the study of adsorption in HSE06+D4 (starting from r2SCAN+rVV10's structures) run on PaNa₂Br₆(110) surface [Pnnm], slab: large finished: energy of adsorption of CO from the D4-corrected HSE06 hybrid functional = -0.34 eV
the study of adsorption in HSE06+D4 (starting from r2SCAN's structures) run on lithium iridate(101) surface [C2/c] finished: energy of adsorption of CO from the D4-corrected HSE06 hybrid functional = -2.27 eV
the study of adsorption in HSE06+D4 (starting from r2SCAN's structures) run on PdCu47Ge6 [P1], (001) surface finished: energy of adsorption of CO from the D4-corrected HSE06 hybrid functional = -0.76 eV
the study of adsorption in HSE06+D4 (starting from r2SCAN's structures) run on CoZn₃Se₄(102) surface [I4̄2m], slab: large finished: energy of adsorption of CO from the D4-corrected HSE06 hybrid functional = -0.88 eV
the study of adsorption in HSE06+D4 (starting from r2SCAN's structures) run on Ti₂Cu₃LiO₆(100) surface [C2/m], slab: large finished: energy of adsorption of CO from the D4-corrected HSE06 hybrid functional = -0.36 eV
the study of adsorption in HSE06+D4 (starting from r2SCAN's structures) run on CdGeN2 [Pna21], (100) surface, slab: large finished: energy of adsorption of CO from the D4-corrected HSE06 hybrid functional = -1.44 eV
the study of adsorption in HSE06+D4 (starting from r2SCAN's structures) run on Sc2Hf5NbN8 [I4/mmm], (001) surface finished: energy of adsorption of CO from the D4-corrected HSE06 hybrid functional = -1.62 eV
the study of adsorption in HSE06+D4 (starting from r2SCAN+rVV10's structures) run on AgMg₃PdP₃O₁₂(010) surface [Imma] finished: energy of adsorption of CO from the D4-corrected HSE06 hybrid functional = -0.44 eV
the study of adsorption in HSE06+D4 (starting from r2SCAN+rVV10's structures) run on SnBeP₂(010) surface [Pna2₁], slab: large finished: energy of adsorption of CO from the D4-corrected HSE06 hybrid functional = -0.69 eV
the study of adsorption in HSE06+D4 (starting from r2SCAN+rVV10's structures) run on VNiCuO₄(001) surface [Imma], slab: large finished: energy of adsorption of CO from the D4-corrected HSE06 hybrid functional = -0.66 eV
the study of adsorption in HSE06+D4 (starting from r2SCAN's structures) run on Nb₇GaO₁₂(100) surface [P1̄] finished: energy of adsorption of CO from the D4-corrected HSE06 hybrid functional = -0.67 eV, energy of adsorption of H₂O from the D4-corrected HSE06 hybrid functional = -1.05 eV, CO adsorption energy minus H₂O adsorption energy using HSE06 with Grimme's D4 dispersion correction = 0.38 eV
the study of adsorption in HSE06+D4 (starting from r2SCAN's structures) run on GaCuSiTe₄(100) surface [I4̄], slab: large finished: energy of adsorption of CO from the D4-corrected HSE06 hybrid functional = -0.82 eV